First-principles data

| Formula | Space group | Functional | Calculated smallest valence-to-conduction band gap at the same k-point [eV] |
|---|---|---|---|
| KLiWO4 | I-4 | DFT-LDA | 4.857 |